## Au (space group Fm-3m), in shear on (111) along [11-2], other stresses relaxed
r²SCAN results
length of the most stretched Au–Au bond at 14% shear strain: 3.133 angstrom
length of the most stretched Au–Au bond at 17.5% shear strain: 3.197 angstrom